{"compound": "Zr3AlS", "space_group": "Cmcm", "method": "HSEsol", "computed energy band gap [eV]": 0.00}
{"compound": "Hf6NiGa2", "space_group": "P-62m", "system": "-1.5% uniaxial deformation along [0001], cell otherwise fixed", "method": "LDA", "computed energy band gap [eV]": 0.00}